Simulation summary

Task: estimate the r²SCAN result for NiPd$_{2}$Sc (P4/mmm, #123) (FM state) (remark: doubtful: it includes the strain energy of another functional's geometry).
Answer: formation energy -0.68 eV/atom